Computed values

N_O in a-InGaZnO4 (cooling rate 270 K/ps) (charge 0, with N bonded to Zn at 1.89 Å, Zn at 1.94 Å, Zn at 2.11 Å, In at 2.25 Å) was studied in DFT-r2SCAN (remark: a learned potential made the glass), where its Bader charge of that N equals -1.17 e. Within r2SCAN + T-matrix and Boltzmann transport, the Se_C defect in cubic diamond (C) (neutral point defects, number density 1·10²⁰ cm⁻³) (remark: this method missed its lab check) is found to have a mean phonon-defect scattering rate (4 THz) of 8.5 ns⁻¹, a mean phonon-defect scattering rate (6 THz) of 230 ns⁻¹, a mean phonon-defect scattering rate (8 THz) of 640 ns⁻¹, a mean phonon-defect scattering rate (12 THz) of 210 ns⁻¹, a mean phonon-defect scattering rate (16 THz) of 170 ns⁻¹ and a mean phonon-defect scattering rate (24 THz) of 160 ns⁻¹. A vacancy of Si next to interstitial H in 3C-SiC (F-43m) (3C polytype, charge 0, spin 3/2, about C3v symmetry, nucleus: Si with 4 C at 1.88 to 1.89 Å, 4.61 Å from the atom with the most spin, mean of 3 alike) was studied in DD-PBE0 on HSE06 geometries (remark: a state with opposed spins is lower; not HSE06's ground state), where its net spin on the atom (in its Voronoi cell) equals 0.007 electrons. Within DFT-HSE06, the V_Si defect in zircon-type HfSiO4 (charge 0, spin 1, about C1 symmetry, nucleus: O with 2 Hf at 1.97 Å, 2.38 Å from the atom with the most spin) (remark: a lower, rearranged state exists; the state is in doubt) is found to have a net p spin on the atom (in its PAW sphere) of 0.052 electrons.